EAM (force field) gives Ag3Cu3Al2 intermetallic in #166 (-3.6% biaxial strain in the (0001) plane) an atomic volume of 14.8 Å3/atom.
PBEsol predicts that NbMoN2 (niobium molybdenum nitride) in #164 has a crystal density of 8.842 g/cm^3, a mean NN distance of 2.178 angstrom, an a-axis lattice constant of 2.867 angstrom, a cell length c of 5.721 angstrom and a mean distance d_avg of the 6 nearest atoms from the Nb site of 2.207 angstrom.
MACE-MPA-0 (machine-learned potential) predicts that Sc2AlN3 (scandium aluminum nitride) in #164 has a formation energy from the elements of -1.67 eV atom⁻¹.
r2SCAN gives pyrochlore La2Ti2O7 in Fd-3m (+2% biaxial strain in the (110) plane) a crystal density of 5.545 g/cm^3, a mean NN distance of 2.072 angstrom, a shortest La–neighbor distance in the first coordination shell of 2.271 angstrom, a maximum distance from La to its first-shell neighbors of 2.285 angstrom and a (110) out-of-plane strain of -1.451 %. Measurements on unstrained La2Ti2O7 (monoclinic layered perovskite, P21) find a density of 5.78 g/cm³ (theoretical density from unit cell).
LDA gives a two-dimensional structure of ScInSb2Te6 a formation energy from the elements of -0.38 eV atom⁻¹.
r2SCAN+rVV10 gives CsCNS in #62 (+3.6% shear strain between [010] and [001]) a hole effective mass (harmonic mean over directions) of 3.952 m_e.
PBEsol gives Pb2FeNbO6 (lead iron niobium oxide) in #123 (-1.5% biaxial strain in the (100) plane) an electronic DOS in a window of about ±0.2 eV centered on the Fermi energy of 0.335 states/eV per atom, a degree of spin polarisation around EF of -50.51 %, a largest on-site spin moment of 2.731 Bohr magnetons, a strain-induced change in total energy of 5.888 meV per atom and a ⟨σ∥⟩ (tension positive) of -4.529 GPa. Experiment gives unstrained PbFe0.5Nb0.5O3 (alloy, rhombohedral perovskite, R3) an ordered moment of 0.8 μB (polycrystal, for Fe, 77 K, neutron diffraction).
SevenNet-0 (machine-learned potential) predicts that Mg4Zn3O7 (magnesium zinc oxide) in #166 has a softest optical mode frequency at q = 0 (negative if unstable) of 64.65 cm⁻¹.